{"formula": "α-cristobalite SiO2(101) with 4.9 Si-H per nm²", "case": "etch step (*O)3SiH + HCl(g) → (*O)2SiHCl + *OH (HCl breaking the Si-O back bond), A_cell = 1.63 nm²", "xc": "RPBE//r2SCAN+rVV10", "remark": "r2SCAN+rVV10 missed its lab check on barriers", "barrier height ΔE‡ above the adsorbed pre-reaction complex [eV]": 1.30, "relative TS energy (separated reactants = 0) [eV]": 1.37, "backward barrier [eV]": 0.23, "overall energy barrier (largest rise from any state to a later one) [eV]": 1.37}
{"formula": "otherwise bromine-terminated Si(001) 2x1 surface", "case": "reaction SiH3CH3(g) → SiH2CH3* + H* (dissociative adsorption) at the two atoms of one dimer (bare Si and bare Si), in-plane supercell area 2.36 nm²", "xc": "RPBE//r2SCAN+rVV10", "remark": "r2SCAN+rVV10 missed its lab check on barriers", "ΔE‡ (from the adsorbed state) [eV]": 0.30, "saddle-point energy relative to the separated reactants [eV]": 0.29, "reverse activation barrier E_a(rev) [eV]": 1.80}